Simulation summary

(101)-oriented alpha-cristobalite SiO2 with 4.9 Q3 Si-OH surface sites per nm², band of the O-C stretch of CH3 bonded to O (mixed with the Hf-O stretch of O bonded to C and Hf; the higher in wavenumber of 2 such; one mode per cell) at the reacting site after the step O-Hf(OMe)3* + H2O → O-Hf(OH)(OMe)2* + MeOH (earlier: Hf(OMe)4 monomer binds at O-H and loses OMe as MeOH), 1.6 nm² cell | r2SCAN+rVV10 (remark: the product may have lower forms) | avg. bond length (stretching bonds) 1.398 Å | bond-projected interatomic force constant in Cartesian coordinates 23.2 eV/Å² | share of the assigned vibration in the band 77 %